ZnIn2SnAs4 (#121)
functional: r²SCAN+rVV10
ratio of bulk to shear moduli (K/G): 1.97
longitudinal sound velocity vL: 4.32 km/s
transverse sound velocity: 2.38 km/s
mean acoustic wave velocity: 2.65 km/s
characteristic Debye temperature Θ: 265 K
theoretical minimum κL: 0.57 W/(m·K)

NiPtP (#11)
functional: r2SCAN
remark: metallic, and in good metals electrons carry most of the heat
ratio of bulk to shear moduli (K/G): 3.23
longitudinal sound velocity vL: 4.59 km/s
transverse sound velocity: 2.15 km/s
mean acoustic wave velocity: 2.42 km/s
characteristic Debye temperature Θ: 305 K
theoretical minimum κL: 0.89 W/(m·K)

MgNiRuIn (#216)
functional: r2SCAN
remark: metallic, and in good metals electrons carry most of the heat
ratio of bulk to shear moduli (K/G): 1.98
longitudinal sound velocity vL: 5.35 km/s
transverse sound velocity: 2.94 km/s
mean acoustic wave velocity: 3.28 km/s
characteristic Debye temperature Θ: 396 K
theoretical minimum κL: 1.0 W/(m·K)

Cs3SbSe3 (#198)
functional: r²SCAN+rVV10
ratio of bulk to shear moduli (K/G): 2.23
longitudinal sound velocity vL: 2.18 km/s
transverse sound velocity: 1.15 km/s
mean acoustic wave velocity: 1.29 km/s
characteristic Debye temperature Θ: 111 K
theoretical minimum κL: 0.21 W/(m·K)

CoAuZn2 (#123)
functional: r2SCAN
remark: metallic, and in good metals electrons carry most of the heat
ratio of bulk to shear moduli (K/G): 2.94
longitudinal sound velocity vL: 4.09 km/s
transverse sound velocity: 1.98 km/s
mean acoustic wave velocity: 2.22 km/s
characteristic Debye temperature Θ: 276 K
theoretical minimum κL: 0.78 W/(m·K)

SrFeRhSi2 (#119)
functional: r2SCAN
remark: metallic, and in good metals electrons carry most of the heat
ratio of bulk to shear moduli (K/G): 1.26
longitudinal sound velocity vL: 5.33 km/s
transverse sound velocity: 3.31 km/s
mean acoustic wave velocity: 3.65 km/s
characteristic Debye temperature Θ: 417 K
theoretical minimum κL: 0.98 W/(m·K)

Ba(BrO3)2 (C2/c)
functional: r2SCAN
ratio of bulk to shear moduli (K/G): 1.41
longitudinal sound velocity vL: 3.25 km/s
transverse sound velocity: 1.96 km/s
mean acoustic wave velocity: 2.17 km/s
characteristic Debye temperature Θ: 246 K
theoretical minimum κL: 0.58 W/(m·K)

Eu2Sn2O7 pyrochlore
functional: r2SCAN
ratio of bulk to shear moduli (K/G): 1.86
longitudinal sound velocity vL: 6.33 km/s
transverse sound velocity: 3.54 km/s
mean acoustic wave velocity: 3.94 km/s
characteristic Debye temperature Θ: 497 K
theoretical minimum κL: 1.3 W/(m·K)

Hf4MnRu3 (#47)
functional: r2SCAN
remark: metallic, and in good metals electrons carry most of the heat
ratio of bulk to shear moduli (K/G): 1.94
longitudinal sound velocity vL: 4.99 km/s
transverse sound velocity: 2.76 km/s
mean acoustic wave velocity: 3.08 km/s
characteristic Debye temperature Θ: 359 K
theoretical minimum κL: 0.90 W/(m·K)

Nb4GaSi (#124)
functional: r2SCAN
remark: metallic, and in good metals electrons carry most of the heat
ratio of bulk to shear moduli (K/G): 1.73
longitudinal sound velocity vL: 6.53 km/s
transverse sound velocity: 3.73 km/s
mean acoustic wave velocity: 4.15 km/s
characteristic Debye temperature Θ: 483 K
theoretical minimum κL: 1.2 W/(m·K)

Ca2MgS3 (#71)
functional: r2SCAN
ratio of bulk to shear moduli (K/G): 1.48
longitudinal sound velocity vL: 6.92 km/s
transverse sound velocity: 4.12 km/s
mean acoustic wave velocity: 4.57 km/s
characteristic Debye temperature Θ: 490 K
theoretical minimum κL: 1.1 W/(m·K)

Hf5TiN6 (#12)
functional: r2SCAN
remark: metallic, and in good metals electrons carry most of the heat
ratio of bulk to shear moduli (K/G): 1.67
longitudinal sound velocity vL: 6.31 km/s
transverse sound velocity: 3.64 km/s
mean acoustic wave velocity: 4.04 km/s
characteristic Debye temperature Θ: 536 K
theoretical minimum κL: 1.5 W/(m·K)